Computed values

Crystal & Symmetry & System & Functional & Remark & Ionization energy [eV] \\
\hline
Cs$_2$PoCl$_2$Br$_4$ & I4/mmm, no. 139 & (101) slab, 6.3 Å film & SCAN+rVV10 & - & 6.7 \\
MoZrSe$_4$ & - & 2D sheet & MS-B86bl & - & 5.8 \\
Sc$_2$O$_2$ClBr & Pmm2, no. 25 & 2D sheet, 2 layers & r2SCAN+D3(BJ) & doubtful & 7.8 \\
Zn$_4$HgS$_2$Te$_3$ & Cm, no. 8 & (010) slab, 4.1 Å film & LDA & - & 5.8 \\